First-principles data

1T-hafnium(IV) telluride, at 1.5 GPa / r²SCAN+D3(BJ) / volume per atom 29 Å3/atom
cubic Nb4Rh4Sn3Sb (P-43m, no. 215) / optB88-vdW / N(E) within ~0.4 eV of EF 0.937 states/eV per atom
monoclinic LiAg2In3O6 (C2/m, no. 12) / DFT (r2SCAN) (remark: doubtful) / low-frequency dielectric constant 9
tetragonal In4N2PAs (I-42m, no. 121) / DFT (r2SCAN) / volume per atom 21 Å3/atom